DFT results

BeTe (space group F-43m) (in tension along [110], other stresses relaxed) was studied in DFT (r2SCAN), where its d<sub>min</sub>(Be–Te) at peak stress (neighbor pairs of the unstrained lattice) equals 2.41 Å and its largest separation of initially neighbouring beryllium and tellurium atoms at the highest stress reached equals 2.77 Å.